First-principles data

[DFT (LDA)] rock-salt HfC (space group Fm-3m), (001) surface, 7.0 Å film: D(E) averaged from about 0.2 eV below to about 0.2 eV above EF = 0.172 states/eV per atom
[DFT (PBE)] (010) TiSi surface (space group Cmmm), 22.7 Å thick layer: D(E) averaged from about 0.2 eV below to about 0.2 eV above EF = 0.607 states/eV per atom
[DFT (PBE)] HfW5N6 (space group P-31m), (10-10) surface, 4.3 Å film: D(E) averaged from about 0.2 eV below to about 0.2 eV above EF = 0.762 states/eV per atom
[DFT (PBEsol)] (10-10) AlNbTiC surface (space group P-3m1), 10.6 Å thick layer: D(E) averaged from about 0.2 eV below to about 0.2 eV above EF = 0.641 states/eV per atom
[PBE+D3(BJ)] VSe2 (space group P-3m1), sheet, 1 layer (remark: not the ground state): D(E) averaged from about 0.2 eV below to about 0.2 eV above EF = 0.526 states/eV per atom, spin polarization near EF = -15.09 %, largest atomic spin magnetic moment = 0.583 μB
[DFT (PBEsol)] rocksalt LaSe (space group Fm-3m): D(E) averaged from about 0.2 eV below to about 0.2 eV above EF = 0.607 states/eV per atom, avg. Fermi velocity vF = 6.720 10⁵ m/s
[r²SCAN+SOC] PtNiGe2, (010) film, about 11 Å thick (on the ordered crystal's own axes): D(E) averaged from about 0.2 eV below to about 0.2 eV above EF = 0.356 states/eV per atom
[DFT (r2SCAN)] (110) ordered Ta0.5Nb0.5Ru surface (space group P4/mmm), 8.6 Å thick layer: D(E) averaged from about 0.2 eV below to about 0.2 eV above EF = 0.896 states/eV per atom
[DFT (PBEsol)] (100) ordered PdGe0.5Si0.5 surface (space group Pmn21), 7.0 Å thick layer: D(E) averaged from about 0.2 eV below to about 0.2 eV above EF = 0.353 states/eV per atom
[DFT (r2SCAN)] FeAgAs (space group P4/nmm) (remark: doubtful): D(E) averaged from about 0.2 eV below to about 0.2 eV above EF = 0.401 states/eV per atom
[DFT (r2SCAN)] (110) ordered W0.5Mo0.5N surface (space group Pmm2), 9.1 Å thick layer: D(E) averaged from about 0.2 eV below to about 0.2 eV above EF = 0.627 states/eV per atom
[DFT (PBE)] (010) NbZr2N3 surface (space group Immm), 6.8 Å thick layer (remark: doubtful): D(E) averaged from about 0.2 eV below to about 0.2 eV above EF = 0.344 states/eV per atom